Computed values

Within PBEsol, HfCe2N2S2 [No. 139] (remark: doubtful) is found to have a DOS near E_F (about ±0.2 eV) of 1.913 states/eV per atom.

Within HSE06, GeSiC [No. 46] (at 4.5 GPa) is found to have a DOS near E_F (about ±0.2 eV) of 0.303 states/eV per atom.

NbRu2Al3 [P4/mmm] was studied in rMS-RPBEl, where its DOS near E_F (about ±0.2 eV) equals 0.702 states/eV per atom.

Within r2SCAN-L, CrC [Cmcm] (on the lattice of CrB) is found to have a DOS near E_F (about ±0.2 eV) of 0.789 states/eV per atom and a mean Fermi velocity ⟨v_F⟩ of 2.980 10⁵ m/s.

Rh6VNb [No. 187] was studied in LDA, where its DOS near E_F (about ±0.2 eV) equals 0.632 states/eV per atom.

RhIr3La2Ge4 [No. 115] was studied in r2SCAN (remark: doubtful: the k-mesh, or the interpolation on it, may be too coarse), where its DOS near E_F (about ±0.2 eV) equals 0.533 states/eV per atom.

In3PdIrZr3 [No. 174] was studied in PBEsol, where its DOS near E_F (about ±0.2 eV) equals 0.446 states/eV per atom.

BaGe2 [P6/mmm] was studied in PBEsol, where its DOS near E_F (about ±0.2 eV) equals 0.465 states/eV per atom.

Within r2SCAN, SnInCu2 [No. 65] is found to have a DOS near E_F (about ±0.2 eV) of 0.317 states/eV per atom and a mean Fermi velocity ⟨v_F⟩ of 11.07 10⁵ m/s.

GaNi5As [No. 123] (on the lattice of Ni5MgAs) was studied in rMS-RPBEl, where its DOS near E_F (about ±0.2 eV) equals 0.283 states/eV per atom.

Within HSE06, Ga2CuHf [No. 63] (at 2 GPa) is found to have a DOS near E_F (about ±0.2 eV) of 0.353 states/eV per atom.

Within optB86b-vdW, CuMn4V5 [No. 123] is found to have a DOS near E_F (about ±0.2 eV) of 0.586 states/eV per atom.

Within HSE06, Co6RhRu3 [No. 156] (+4.5% uniaxial strain along [1-100]) is found to have a DOS near E_F (about ±0.2 eV) of 0.462 states/eV per atom, an electron spin polarization in an energy window around E_F of -16.80 % and a largest atomic spin magnetic moment of 2.228 μB.

Within HSE06, In4NSb3 [No. 160] (at 1.5 GPa) is found to have a DOS near E_F (about ±0.2 eV) of 0.126 states/eV per atom.

Ta2TiW2C5 [No. 160] (on the lattice of Cr2TiTa2C5) was studied in r2SCAN (remark: doubtful), where its DOS near E_F (about ±0.2 eV) equals 0.350 states/eV per atom.

CoInF6 [No. 148] was studied in WC (remark: doubtful: the average over energy may be far from the value at the Fermi level itself, and can even change the other way), where its DOS near E_F (about ±0.2 eV) equals 0.709 states/eV per atom.